First-principles data

1. orthorhombic HfRbF5 (Cmce, no. 64): r²SCAN (remark: without LO-TO splitting) highest optical phonon frequency at Γ 625 cm⁻¹
2. double perovskite AuAgCs2Cl6 (I4/mmm, no. 139): r2SCAN+rVV10 (remark: without LO-TO splitting) highest optical phonon frequency at Γ 325 cm⁻¹